DFT results

With LAK on r²SCAN geometries, we obtain for a Zn atom (bonded to 4 O; 3.18 Å from the defect) at an O vacancy (charge +2; the missing O was bonded to 2 In and 1 Ga; nearest metals In at 2.5 Å, In at 2.6 Å, Ga at 2.6 Å, Ga at 3.2 Å and Zn at 3.2 Å) in a-InGaZnO₄ (cooling rate 3 K/ps) (remark: such values missed their lab check; a learned potential made the glass) a quadrupole coupling C_Q of ⁶⁷Zn of -19.2 MHz.